{"compound": "Sc2Pd2AgAu", "space_group": "#38", "method": "r2SCAN+SOC", "formation energy [eV/atom]": -0.76}
{"compound": "Y3ZrCo6Al2", "space_group": "#160", "method": "DFT (r2SCAN)", "formation energy [eV/atom]": -0.17}
{"compound": "Zr4S3Se2Te3", "space_group": "P3m1", "method": "r2SCAN+rVV10", "formation energy [eV/atom]": -1.30}
{"compound": "PbZn3Te4", "space_group": "P-43m", "method": "r2SCAN+rVV10+SOC", "formation energy [eV/atom]": -0.32}